Calculated properties

1. Sr2CuAuP2 (P-6m2): r²SCAN imaginary part of the interband dielectric function at 3 eV 9.8, imaginary part of the interband dielectric function at 5 eV 6.4
2. NiPt3Zn4 (I4/mmm): r²SCAN imaginary part of the interband dielectric function at 3 eV 11, imaginary part of the interband dielectric function at 5 eV 7.0
3. MgPd3Al9 (C2/m): r²SCAN imaginary part of the interband dielectric function at 3 eV 16, imaginary part of the interband dielectric function at 5 eV 5.6
4. La₂Au₃Al₆ (P-62m): r²SCAN imaginary part of the interband dielectric function at 0.5 eV 69, imaginary part of the interband dielectric function at 0.75 eV 42, imaginary part of the interband dielectric function at 1 eV 31, imaginary part of the interband dielectric function at 1.25 eV 24, imaginary part of the interband dielectric function at 1.5 eV 21, imaginary part of the interband dielectric function at 2 eV 17
5. EuInN (P4/nmm): r²SCAN imaginary part of the interband dielectric function at 3 eV 5.5, imaginary part of the interband dielectric function at 5 eV 6.1
6. Zr₅ZnAs₃ (P6₃/mcm): r²SCAN imaginary part of the interband dielectric function at 3 eV 12, imaginary part of the interband dielectric function at 5 eV 11
7. Rh₂ZnSi (P4/mmm): r²SCAN imaginary part of the interband dielectric function at 3 eV 12, imaginary part of the interband dielectric function at 5 eV 6.8
8. Mg₆Ga₅ (C2/m): r²SCAN imaginary part of the interband dielectric function at 0.5 eV 134, imaginary part of the interband dielectric function at 0.75 eV 92, imaginary part of the interband dielectric function at 1 eV 65, imaginary part of the interband dielectric function at 1.25 eV 51, imaginary part of the interband dielectric function at 1.5 eV 42, imaginary part of the interband dielectric function at 2 eV 26
9. NbPd₄Au (C2/m): r²SCAN imaginary part of the interband dielectric function at 0.5 eV 82, imaginary part of the interband dielectric function at 0.75 eV 47, imaginary part of the interband dielectric function at 1 eV 43, imaginary part of the interband dielectric function at 1.25 eV 43, imaginary part of the interband dielectric function at 1.5 eV 38, imaginary part of the interband dielectric function at 2 eV 28
10. tetragonal copper manganese arsenide (P4/nmm): r²SCAN imaginary part of the interband dielectric function at 0.5 eV 16, imaginary part of the interband dielectric function at 0.75 eV 9.2, imaginary part of the interband dielectric function at 1 eV 16, imaginary part of the interband dielectric function at 1.25 eV 21, imaginary part of the interband dielectric function at 1.5 eV 21, imaginary part of the interband dielectric function at 2 eV 26
11. Sr₂Pd₄AgSn₃ (P-4m2): r²SCAN imaginary part of the interband dielectric function at 3 eV 6.5, imaginary part of the interband dielectric function at 5 eV 5.0
12. Sr₂ScPd₃As₄ (P-4m2): r²SCAN imaginary part of the interband dielectric function at 0.5 eV 39, imaginary part of the interband dielectric function at 0.75 eV 19, imaginary part of the interband dielectric function at 1 eV 10, imaginary part of the interband dielectric function at 1.25 eV 8.9, imaginary part of the interband dielectric function at 1.5 eV 7.3, imaginary part of the interband dielectric function at 2 eV 8.9
13. La₄BiAsTe₂ (P2/m): r2SCAN+rVV10 imaginary part of the interband dielectric function at 0.5 eV 12, imaginary part of the interband dielectric function at 0.75 eV 5.8, imaginary part of the interband dielectric function at 1 eV 2.3, imaginary part of the interband dielectric function at 1.25 eV 1.2, imaginary part of the interband dielectric function at 1.5 eV 1.3, imaginary part of the interband dielectric function at 2 eV 4.7
14. LaTiPt₂Zn (I-4m2): r²SCAN imaginary part of the interband dielectric function at 3 eV 13, imaginary part of the interband dielectric function at 5 eV 8.1
15. Sr₂Au₃Al₅ (Ibam): r²SCAN imaginary part of the interband dielectric function at 3 eV 9.1, imaginary part of the interband dielectric function at 5 eV 5.2
16. Mg2PdGa (P63/mmc): r²SCAN imaginary part of the interband dielectric function at 0.5 eV 30, imaginary part of the interband dielectric function at 0.75 eV 31, imaginary part of the interband dielectric function at 1 eV 13, imaginary part of the interband dielectric function at 1.25 eV 10, imaginary part of the interband dielectric function at 1.5 eV 13, imaginary part of the interband dielectric function at 2 eV 19